First-principles data

* FeCoSi (space group Pnma), (010) surface, 7.4 Å film: PBEsol net moment 1.01 μB/atom
* Hf2CrIr (space group P4/mmm): WC net moment 0.24 μB/atom
* WMo$_2$Cr (space group F-43m, No. 216): HSE06 (remark: doubtful) net moment 0.00 μB/atom
* RhCo$_2$Al$_3$ (space group P4/mmm, No. 123), (110) slab, 4.1-Å-thick slab: PBEsol net moment 0.23 μB/atom
* Mg$_2$Cr$_2$O$_7$ (space group C2/m, No. 12), (110) slab, 14.8-Å-thick slab: r2SCAN+rVV10 net moment 0.18 μB/atom
* KPrTe2 (space group R-3m): HSE06+SOC net moment 0.48 μB/atom
* CsCl-type SmTl, (110) slab, 8.2-Å-thick slab: PBEsol net moment 2.98 μB/atom
* Fe$_2$Pd$_8$Ag (space group C2/m, No. 12), (100) slab, 6.6-Å-thick slab: PBEsol net moment 0.84 μB/atom
* orthorhombic CaVO3 (space group Pnma), (100) surface, 10.6 Å film: LDA net moment 0.13 μB/atom
* Sr2PbO4-type manganese orthogermanate, (010) slab, 13.9-Å-thick slab: r2SCAN+rVV10 (remark: not the ground state) net moment 1.43 μB/atom
* Mn$_2$Ga$_2$Sn, (0001)-oriented film, slab thickness of about 15 Å, indexed in the ordered cell, Ga atoms nearest the surface replaced with Cd: vdW-DF2 net moment 0.93 μB/atom
* Co$_3$PtPd (space group R3m, No. 160), (11-20) slab, 5.3-Å-thick slab: r²SCAN net moment 1.32 μB/atom